Within HSE06, PdBa2O2 [I4/mmm, tetragonal] is found to have a volume per atom of 20.2 A^3/atom.

WNi3 [P63/mmc] was studied in r2SCAN, where its volume per atom equals 11.6 A^3/atom.

Within r2SCAN, Be2MnB2 [Immm, orthorhombic] is found to have a volume per atom of 8.0 A^3/atom.

Within r2SCAN, NiFe3As2 [P4mm, tetragonal] is found to have a volume per atom of 13.3 A^3/atom.